First-principles data

SrZr4CN4 (space group R-3m), (10-110) surface; r2SCAN meta-GGA (remark: on (1 0 −1 10), N next to Sr, H to N and Sr); barrier to splitting adsorbed NH3 in r2SCAN: 0.29 eV; transition-state energy for splitting NH3 in r2SCAN: -0.5 eV
TaWB2 (space group P2_1/m), (210) surface; r2SCAN meta-GGA (remark: on (210), N next to Ta, H to B and Ta); barrier to splitting adsorbed NH3 in r2SCAN: 1.26 eV; transition-state energy for splitting NH3 in r2SCAN: -0.22 eV
Sc6GeC2Se3 (space group C2/m), (10-1) surface; r2SCAN meta-GGA (remark: on (10−1), N next to Sc, H to C and Sc); barrier to splitting adsorbed NH3 in r2SCAN: 0.81 eV; transition-state energy for splitting NH3 in r2SCAN: -0.25 eV